Calculated properties

[r²SCAN] ScRhB in Pmma, no. 51: net moment = 0.0 μB per atom
[r²SCAN] Y₂CoVN₄ in P2₁/c, no. 14: net moment = 0.0 μB per atom
[r²SCAN] CuNiF₇ in C2/c, no. 15: net moment = 0.0 μB per atom
[r²SCAN] Ta₃Nb₂Ir₁₅ in P4/mmm, no. 123: net moment = 0.0 μB per atom